{"formula": "amorphous InGaZnO_x (In/Ga/Zn molar ratio 5/1/3)", "case": "O atom (neighbours Zn at 1.91 Å (which has 4 O), Zn at 1.93 Å (4 O), In at 2.12 Å (4 O); 2.85 Å from the defect) at an O vacancy holding two H (charge 0; as two H on metals; the missing O was bonded to 2 In, 1 Ga and 1 Zn; nearest metals Zn at 2.1 Å, Ga at 2.1 Å, In at 2.2 Å, In at 2.3 Å and In at 3.4 Å)", "xc": "r²SCAN", "remark": "such values missed their lab check; a learned potential made the glass", "C_Q(¹⁷O) [MHz]": 4.38, "electric field gradient asymmetry parameter": 0.29}
{"formula": "amorphous Ga-Zn oxide (Ga:Zn = 2:1)", "case": "O atom (bonded to 3 Ga and 1 Zn; 3.09 Å from the defect) at interstitial H (charge -1; as a hydroxyl; nearest metals Ga at 2.4 Å, Ga at 2.6 Å, Ga at 2.8 Å, Ga at 2.9 Å and Ga at 3.1 Å)", "xc": "LAK on r2SCAN geometries", "remark": "such values missed their lab check; a learned potential made the glass; metals trap two of the electrons", "C_Q(¹⁷O) [MHz]": 3.60}
{"formula": "amorphous InGaZnO_x (In/Ga/Zn molar ratio 2/1/3)", "case": "O atom (of a hydroxyl; neighbours Zn at 2.01 Å (which has 4 O), In at 2.24 Å (4 O); H at 0.977 Å; 0.98 Å from the defect) at interstitial H (charge -1; as a hydroxyl; nearest metals Zn at 2.5 Å, In at 2.7 Å, Zn at 2.7 Å, Zn at 2.8 Å and In at 3.1 Å)", "xc": "r²SCAN", "remark": "such values missed their lab check; a learned potential made the glass; metals trap two of the electrons, and in HSE06 such forms are almost never as stable as charge +1; includes a lasting rearrangement of the glass", "C_Q(¹⁷O) [MHz]": -5.60, "electric field gradient asymmetry parameter": 0.04}
{"formula": "amorphous InGaZnO_x (In/Ga/Zn molar ratio 2/1/1)", "case": "O atom (bonded to 3 In and 1 Zn; 2.07 Å from the defect) at interstitial H (charge -1; as a hydroxyl; nearest metals Ga at 2.2 Å, Zn at 2.3 Å, In at 2.4 Å, In at 3.0 Å and In at 3.0 Å)", "xc": "r²SCAN", "remark": "such values missed their lab check; a learned potential made the glass; it may ionize in a larger cell; metals trap two of the electrons, and in HSE06 such forms are almost never as stable as charge +1", "C_Q(¹⁷O) [MHz]": 1.53, "electric field gradient asymmetry parameter": 0.82}
{"formula": "amorphous Ga-Zn-O with Ga:Zn = 1:5", "case": "O atom (bonded to 4 Zn; 2.50 Å from the defect) at an O vacancy (charge +2; the missing O was bonded to 4 Zn; nearest metals Zn at 1.6 Å, Zn at 1.9 Å, Zn at 2.2 Å, Zn at 2.5 Å and Zn at 3.1 Å)", "xc": "r²SCAN", "remark": "such values missed their lab check; a learned potential made the glass; includes a lasting rearrangement of the glass", "C_Q(¹⁷O) [MHz]": 2.07, "electric field gradient asymmetry parameter": 0.16}
{"formula": "amorphous Ga-Zn-O with Ga:Zn = 5:1", "case": "O atom (bonded to 3 Ga at 1.84 to 1.96 Å), pristine structure from quench run 8", "xc": "HSE06 on r2SCAN geometries", "remark": "such values missed their lab check; a learned potential made the glass", "C_Q(¹⁷O) [MHz]": 5.07}
{"formula": "amorphous In-Ga oxide (In:Ga = 2:1)", "case": "O atom (bonded to 3 In and 1 Ga; 3.63 Å from the defect) at an O vacancy with one H 2.8 Å away (charge -1; as H on metal; the missing O was bonded to 2 In and 2 Ga; the metals nearest to the vacant site are In at 1.8 Å, Ga at 1.9 Å, In at 2.2 Å, Ga at 2.5 Å and Ga at 3.6 Å)", "xc": "HSE06 on r2SCAN geometries", "remark": "such values missed their lab check; a learned potential made the glass; metals trap two of the electrons, and in HSE06 such forms are almost never as stable as charge +1; includes a lasting rearrangement of the glass; the sign means little, as η is near 1", "C_Q(¹⁷O) [MHz]": -3.79}
{"formula": "amorphous InGaZnO_x (In/Ga/Zn molar ratio 10/1/1)", "case": "O atom (bonded to 4 In; 2.54 Å from the defect) at an O vacancy (charge 0; the missing O was bonded to 4 In; nearest metals In at 1.7 Å, In at 2.0 Å, In at 2.5 Å, In at 2.9 Å and Zn at 3.7 Å)", "xc": "HSE06 on r2SCAN geometries", "remark": "such values missed their lab check; a learned potential made the glass; the sign means little, as η is near 1", "C_Q(¹⁷O) [MHz]": -1.81}
{"formula": "amorphous Ga-Zn oxide (Ga:Zn = 1:1)", "case": "O atom (bonded to 2 Ga and 1 Zn at 1.81 to 1.95 Å) (the lower in coupling of 2 such), defect-free, quenched sample 7", "xc": "HSE06 on r2SCAN geometries", "remark": "such values missed their lab check; a learned potential made the glass", "C_Q(¹⁷O) [MHz]": 4.44}
{"formula": "amorphous InGaZnO_x (In/Ga/Zn molar ratio 1/1/2)", "case": "O atom (bonded to 1 In, 1 Ga and 2 Zn; 2.68 Å from the defect) at an O vacancy holding two H (charge 0; as two H on metals; the missing O was bonded to 2 In and 2 Zn; nearest metals Zn at 1.8 Å, In at 2.2 Å, In at 2.4 Å, Zn at 2.6 Å and Ga at 3.3 Å)", "xc": "LAK on r2SCAN geometries", "remark": "such values missed their lab check; a learned potential made the glass", "C_Q(¹⁷O) [MHz]": -4.30}
{"formula": "amorphous In-Ga-Zn oxide (In:Ga:Zn = 2:1:2)", "case": "O atom (bonded to 2 In and 1 Zn; 3.02 Å from the defect) at interstitial H (charge -1; as H on metal; nearest metals Zn at 1.6 Å, Ga at 2.9 Å, In at 3.0 Å, Zn at 3.0 Å and In at 3.5 Å)", "xc": "r²SCAN", "remark": "such values missed their lab check; a learned potential made the glass; usually not the lowest form at this charge", "C_Q(¹⁷O) [MHz]": 4.37, "electric field gradient asymmetry parameter": 0.64}
{"formula": "amorphous InGaZnO_x (In/Ga/Zn molar ratio 3/2/1)", "case": "O atom (bonded to 1 In and 2 Ga at 1.87 to 2.21 Å), pristine structure from quench run 7", "xc": "HSE06 on r2SCAN geometries", "remark": "such values missed their lab check; a learned potential made the glass", "C_Q(¹⁷O) [MHz]": 5.88}